Ti4SiC (Imma) was studied in PBEsol, where its density of states within about 0.4 eV of the Fermi level equals 0.836 states/eV per atom.

In$_{3}$GaSe$_{3}$S (No. 156) was studied in LDA, where its elastic constant C13 equals 14.25 GPa, its elastic constant C33 equals 35.75 GPa, its elastic constant C44 equals 11.13 GPa and its Poisson's ratio (Hill average) equals 0.263.

Within MACE-MPA-0 (machine-learned potential), cesium indium yttrium bromide (Cs$_{2}$InYBr$_{6}$) (No. 225) (on the lattice of Cs2NaYBr6) (remark: without LO-TO splitting) is found to have a top optical phonon of 199 cm-1.

C15 ZrZn$_{2}$ was studied in optB88-vdW, where its density of states within about 0.2 eV of the Fermi level equals 1.272 states/eV per atom.